1. diamond cubic Si (Fd-3m), Ge on Si's site next to interstitial Si, charge -1, spin 1/2, about Cs symmetry, nucleus: Si with 4 Si at 2.35 to 2.47 Å and 1 Ge at 2.53 Å, 2.53 Å from the atom with the most spin, mean of 2 alike: r²SCAN on HSE06 geometries (remark: probably depends on the cell's size; sensitive to the k-mesh; the isotropic part lacks core polarization) isotropic ²⁹Si hyperfine coupling a 20.6 MHz, axial ²⁹Si hyperfine coupling b (A∥ = a + 2b) 0.87 MHz